{"compound": "LaY2TiO", "space_group": "P4/mmm, #123", "method": "SevenNet-0 (machine-learned potential)", "heat of formation [eV atom⁻¹]": -1.02}
{"compound": "Zr4WCr", "space_group": "P4/mmm, #123", "method": "hybrid DFT (HSE06)", "heat of formation [eV atom⁻¹]": 0.21}
{"compound": "RbAuSeTe2", "space_group": "C2/c, #15", "method": "r2SCAN+D3(BJ)-ATM", "remark": "doubtful: it includes the strain energy of another functional's geometry", "heat of formation [eV atom⁻¹]": -0.48}
{"compound": "InAl3P3Sb", "space_group": "Amm2, #38", "method": "PET-OMat-S (machine-learned potential)", "heat of formation [eV atom⁻¹]": -0.34}
{"compound": "VWMo2Si8", "space_group": "P4/mmm, #123", "method": "DFT (PBEsol)", "heat of formation [eV atom⁻¹]": -0.55}
{"compound": "TaHf2S2Se4", "space_group": "P3m1", "method": "hybrid DFT (HSE06)", "remark": "doubtful: it includes the strain energy of another functional's geometry", "heat of formation [eV atom⁻¹]": -1.35}
{"compound": "NbW2AlN4", "space_group": "P3m1", "method": "DFT (r2SCAN)", "heat of formation [eV atom⁻¹]": -0.63}
{"compound": "HfTi2Ga", "space_group": "P4/mmm, #123", "method": "hybrid DFT (HSE06)", "heat of formation [eV atom⁻¹]": -0.26}
{"compound": "Fr2CaH4", "space_group": "I4/mmm, #139", "method": "DFT (r2SCAN)", "heat of formation [eV atom⁻¹]": -0.41}
{"compound": "LiCd2InTe3Se", "space_group": "Cm, #8", "method": "hybrid DFT (HSE06)", "heat of formation [eV atom⁻¹]": -0.73}
{"compound": "Nb2Co3Pd", "space_group": "C2", "method": "PET-OMat-S (machine-learned potential)", "heat of formation [eV atom⁻¹]": -0.05}
{"compound": "Tl2SiSe3", "space_group": "P-1, #2", "method": "DFT (r2SCAN)", "heat of formation [eV atom⁻¹]": -0.57}
{"compound": "InAl4P3As2", "space_group": "I-4m2, #119", "method": "DFT (r2SCAN)", "heat of formation [eV atom⁻¹]": -0.63}
{"compound": "WRh", "space_group": "Pmma, #51", "method": "PET-OMAD-S (machine-learned potential)", "heat of formation [eV atom⁻¹]": -0.17}
{"compound": "TiRuAl5", "space_group": "P4/mmm, #123", "method": "PET-OMAD-S (machine-learned potential)", "heat of formation [eV atom⁻¹]": -0.44}
{"compound": "Li2RuIn", "space_group": "F-43m, #216", "method": "DFT (PBEsol)", "heat of formation [eV atom⁻¹]": 0.01}
{"compound": "Mg3AuN", "space_group": "Pm-3m, #221", "method": "DFT (PBEsol)", "heat of formation [eV atom⁻¹]": -0.61}
{"compound": "SbGa3Se4Te2", "space_group": "Cm, #8", "method": "DFT (r2SCAN)", "heat of formation [eV atom⁻¹]": -0.45}
{"compound": "KPd2H", "space_group": "Fd-3m", "method": "MACE-MPA-0 (machine-learned potential)", "heat of formation [eV atom⁻¹]": -0.23}
{"compound": "Li6Au2IBr3", "space_group": "C2, #5", "method": "r2SCAN+D4", "remark": "doubtful: it includes the strain energy of another functional's geometry", "heat of formation [eV atom⁻¹]": -1.21}
{"compound": "Ru2GaGe", "space_group": "Fm-3m, #225", "method": "hybrid DFT (HSE06)", "heat of formation [eV atom⁻¹]": -0.47}
{"compound": "La2CP3", "space_group": "Imm2, #44", "method": "PET-OMAD-S (machine-learned potential)", "heat of formation [eV atom⁻¹]": -0.66}
{"compound": "SrMgRh2N2", "space_group": "P4/mmm, #123", "method": "RPA@r2SCAN", "remark": "doubtful: it includes the strain energy of another functional's geometry", "heat of formation [eV atom⁻¹]": -0.22}
{"compound": "CaGa2Se2Te2", "space_group": "Cccm, #66", "method": "PET-OMAD-S (machine-learned potential)", "heat of formation [eV atom⁻¹]": -0.82}